Calculated properties

o-HfO2 in No. 29, La substitutional on Hf, charge +2, spin 3/2, about C1 symmetry, nucleus: O with 1 O at 2.08 Å and 4 Hf at 2.20 to 2.32 Å, 6.33 Å from the atom with the most spin by HSE06 (remark: a lower, rearranged state exists; the ground state is unsure; the defect's images may have set the spin's place; the electron may be partly the host's own) => principal ¹⁷O hyperfine value (smallest in size) -1.63 MHz, principal ¹⁷O hyperfine value (middle in size) -1.77 MHz, principal ¹⁷O hyperfine value (largest in size) -66.7 MHz, core-polarization part of the isotropic ¹⁷O hyperfine coupling 18.5 MHz